First-principles data

compound, space group, case, theory, total energy minus that of the C2/m configuration in which 67% of pairs are unlike [meV per atom]
Bi2Ag2CuFr3, C2/m, ordered C2/m structure with 33% unlike-atom pairs, PBEsol, 0.011